Computed values

| formula | symmetry | case | functional | result |
|---|---|---|---|---|
| GaAlAsSb | Pmm2 | at 3 GPa | GAM | volume 26.2 Å³ per atom |
| BaMgLi2V2O8 | P-3 | - | DFT-HSE06 | calculated smallest direct gap 5.726 eV |
| RuNiCuAl3 | P4mm | - | DFT-r2SCAN | resistivity times mean free path, ρλ (along c) 14.02 10⁻¹⁶ Ω m² |
| Hf3Se2 | I4/mmm | - | vdW-DF2 | volume 23.9 Å³ per atom |